First-principles data

DFT-r2SCAN predicts that orthorhombic BaCoMnGe₂ [#43] has a calculated band gap of 0.00 eV.

HSE06@PBE gives the (1 0 1) facet of tetragonal zirconia [#137] (5.9 Å film) a calculated min. direct gap of 6.031 eV. Experimentally, ZrO2 (tetragonal, P42/nmc) has a smallest direct gap of 5.87 eV (film, nanostructure, 5 nm layers in Al2O3 nanolaminate, Al2O3 absorption subtracted, optical transmission and reflection).

DFT-PBEsol predicts that the (101̄0) facet of gallium nitride (8.3 Å film) has a calculated band gap of 1.64 eV. As measured, bulk GaN (2H, P63mc) has a band gap of 3.39 eV (300 K).

SCAN predicts that a neutral Ir-on-Li antisite in LiIrGa2 [I4/mmm] (under +1.5% of biaxial strain in the (001) plane, 32-atom cell) has a DOS within ~0.4 eV of E_F of 0.300 states/eV per atom.

DFT-PBEsol predicts that the (0 1 0) facet of alumotantite (aluminum tantalate) (5.6 Å film) has an E_vac − E_CBM of 3.07 eV.

DFT-PBE predicts that the (010) surface of Ba2LaTaO6 [C2/m] (12.1 Å film) has an E_vac − E_CBM of 1.81 eV.

PET-OMat-S (machine-learned potential) predicts that PdNiSi2 [P21/m] has a G_VRH of 54.56 GPa and a polycrystalline Young's modulus (Hill) of 146.2 GPa.

WC predicts that the (112̄0) facet of V₂CP MAX phase (6.1 Å film) has a calculated band gap of 0.00 eV.

AM05 gives trigonal Mg₃CdO₄ [#156] a hole conductivity effective mass (directional harmonic mean) of 1.102 mₑ.

HSE06@PBE predicts that monoclinic KY₂AgO₄ [#12] has a calculated min. direct gap of 4.158 eV.

DFT-PBE predicts that an antimony atom occupying a selenium lattice site (next to 1 Cd, 2 Hg and 1 Zn) in monoclinic Cd₂ZnHgSSe₃ [#6] (1 in 12) has a calculated E_LUMO − E_HOMO of 0.000 eV.

DFT-PBE gives the (1 1 1) facet of germanium (6.7 Å film, hydrogen-capped) an E_vac − E_VBM of 4.68 eV.

r2SCAN+D3(BJ) gives an atomically thin sheet of red mercuric iodide (2 layers) a hole conductivity effective mass (directional harmonic mean) of 0.767 mₑ.

DFT-PBEsol gives the (001) surface of tetragonal WSi2 [I4/mmm] (15.6 Å film) a mean nearest-neighbour (NN) spacing of 2.567 Å, a slab thickness between the outermost nuclei of 14.20 Å and a shortest interatomic contact of 2.531 Å.

DFT-PBEsol predicts that the (100) surface of In2GaAs3 [I-4m2] (4.2 Å film) has an E_vac − E_VBM of 5.08 eV.

DFT-PBEsol gives Sb substituting for W (next to 6 Se) in a sheet of W4Se7S (8.33% Sb) (remark: doubtful) a net magnetic moment of the simulation cell (spin only) of 0.997 μ_B and a maximum local spin moment of 0.083 μ_B.

DFT-PBEsol gives tetragonal silver indium selenide [#129] a DOS within ~0.4 eV of E_F of 0.299 states/eV per atom.

DFT-r2SCAN predicts that the (001) surface of rutile SnO2 [P42/mnm] (6.4 Å film) has an E_surf of 2.01 J/m².

PET-OMat-S (machine-learned potential) predicts that AgSb [P4/mmm] has a G_VRH of 8.24 GPa and a polycrystalline Young's modulus (Hill) of 23.71 GPa.

HSE06@PBE predicts that the (0 1 0) facet of monoclinic AlBN₂ [#8] (6.7 Å film) has an E_vac − E_VBM of 5.87 eV.

r2SCAN+D3(BJ) predicts that a neutral Se vacancy (site 5 of 6) in WMo3S2Se6 [Cm] (24-atom cell) has a mean outward relaxation of the nearest neighbours around the defect of -0.044 Å and a displacement d_max of the most displaced host atom of 0.054 Å.

PET-MAD-S 1.6 (machine-learned potential) predicts that the (0 0 1) facet of orthorhombic Ta₂VSi₆ [#21] (13.0 Å film) has an E_surf of 2.37 J/m².

DFT (LDA) gives the (0 0 1) facet of α-cristobalite silica (7.1 Å film) (remark: doubtful: it includes the strain energy of another functional's geometry) an E_surf of 2.14 J/m². When SiO2 (phase not stated) is measured, the mean surface energy is 0.287 J/m².

PBE+D3(BJ) predicts that an atomically thin sheet of monoclinic HfTiSe₄ [#12] (2 layers) has a work function of 5.29 eV.